{"formula": "RuIr2NiAl4 (110) surface", "sg": "P4mm", "case": "10.5 Å film", "xc": "r2SCAN", "avg. NN distance rNN [Å]": 2.507, "slab thickness d between the centres of the outermost atoms [Å]": 8.613, "shortest nearest-neighbor distance [Å]": 2.388}
{"formula": "Zr3Ti2N5 (010) surface", "sg": "Immm", "case": "6.7 Å film", "xc": "r2SCAN", "avg. NN distance rNN [Å]": 2.151, "slab thickness d between the centres of the outermost atoms [Å]": 4.725, "shortest nearest-neighbor distance [Å]": 2.012}
{"formula": "Pb5Se2Te3 (11-20) surface", "sg": "R-3m", "case": "6.7 Å film", "xc": "HSE06", "avg. NN distance rNN [Å]": 2.894, "slab thickness d between the centres of the outermost atoms [Å]": 4.774, "shortest nearest-neighbor distance [Å]": 2.653}
{"formula": "Sc4Rh2CoPd (10-10) surface", "sg": "R-3m", "case": "6.5 Å film", "xc": "r2SCAN", "avg. NN distance rNN [Å]": 2.610, "slab thickness d between the centres of the outermost atoms [Å]": 5.216, "shortest nearest-neighbor distance [Å]": 2.460}
{"formula": "BaCoSi2 (100) surface", "sg": "Pmmn", "case": "3.9 Å film", "xc": "r2SCAN", "avg. NN distance rNN [Å]": 2.463, "slab thickness d between the centres of the outermost atoms [Å]": 2.889, "shortest nearest-neighbor distance [Å]": 2.207}
{"formula": "LaZrNbN3 (100) surface", "sg": "P21/m", "case": "11.2 Å film", "xc": "r2SCAN", "avg. NN distance rNN [Å]": 2.204, "slab thickness d between the centres of the outermost atoms [Å]": 9.821, "shortest nearest-neighbor distance [Å]": 2.049}
{"formula": "Cd2Hg2ZnS5", "sg": "I-4m2", "case": "(100) surface, 6.1 Å film", "xc": "HSE06", "avg. NN distance rNN [Å]": 2.443, "slab thickness d between the centres of the outermost atoms [Å]": 4.458, "shortest nearest-neighbor distance [Å]": 2.317}
{"formula": "SrSnS2 (001) surface", "sg": "P21/m", "case": "11.8 Å film", "xc": "PBEsol", "avg. NN distance rNN [Å]": 2.780, "slab thickness d between the centres of the outermost atoms [Å]": 8.788, "shortest nearest-neighbor distance [Å]": 2.717}
{"formula": "Mg3YSc3 (0001) surface", "sg": "P63/m", "case": "13.1 Å film", "xc": "r2SCAN", "avg. NN distance rNN [Å]": 3.193, "slab thickness d between the centres of the outermost atoms [Å]": 10.77, "shortest nearest-neighbor distance [Å]": 3.150}
{"formula": "MnNi2Zn (110) surface", "sg": "Fm-3m", "case": "6.0 Å film", "xc": "r2SCAN", "avg. NN distance rNN [Å]": 2.440, "slab thickness d between the centres of the outermost atoms [Å]": 4.175, "shortest nearest-neighbor distance [Å]": 2.378}
{"formula": "CaLaCo4As4 (101) surface", "sg": "P4/mmm", "case": "14.8 Å film", "xc": "PBEsol", "avg. NN distance rNN [Å]": 2.413, "slab thickness d between the centres of the outermost atoms [Å]": 13.91, "shortest nearest-neighbor distance [Å]": 2.194}
{"formula": "In2SbTe (110) surface", "sg": "P4/mmm", "case": "12.2 Å film", "xc": "r2SCAN", "avg. NN distance rNN [Å]": 2.989, "slab thickness d between the centres of the outermost atoms [Å]": 9.790, "shortest nearest-neighbor distance [Å]": 2.943}
{"formula": "Au3In2Bi (010) surface", "sg": "Cmcm", "case": "7.7 Å film", "xc": "PBEsol", "avg. NN distance rNN [Å]": 2.755, "slab thickness d between the centres of the outermost atoms [Å]": 6.241, "shortest nearest-neighbor distance [Å]": 2.693}
{"formula": "CaMn2NP (100) surface", "sg": "Cmcm", "case": "3.6 Å film", "xc": "r2SCAN", "avg. NN distance rNN [Å]": 2.041, "slab thickness d between the centres of the outermost atoms [Å]": 2.220, "shortest nearest-neighbor distance [Å]": 1.851}
{"formula": "Ta2Co3Cu3 (010) surface", "sg": "Cm", "case": "3.6 Å film", "xc": "PBEsol", "avg. NN distance rNN [Å]": 2.392, "slab thickness d between the centres of the outermost atoms [Å]": 2.757, "shortest nearest-neighbor distance [Å]": 2.368}
{"formula": "SrLaAu3 (001) surface", "sg": "Cmcm", "case": "9.1 Å film", "xc": "r2SCAN", "avg. NN distance rNN [Å]": 2.929, "slab thickness d between the centres of the outermost atoms [Å]": 7.109, "shortest nearest-neighbor distance [Å]": 2.696}